First-principles data

* Na3Ce2NpN6 in #12: r2SCAN shifted to the HSE06 gap calculated onset above band gap 0.34 eV, onset of direct absorption at 10 per μm 3.05 eV, direct absorption at 589 nm 0.00 per μm, efficiency of an ideal solar cell 0.5 μm thick by direct absorption 7.7 %
* Sc2Pd2Si in C2/c: r2SCAN electrons per atom (filled shells, Sc 3d) 1.7, band centre from the Fermi level (filled shells, Sc 3d) -2.16 eV, electrons per atom (filled shells, Pd 4d) 9.3, band centre from the Fermi level (filled shells, Pd 4d) -3.75 eV, electrons per atom (filled shells, Si 3p) 3.3, band centre from the Fermi level (filled shells, Si 3p) -3.09 eV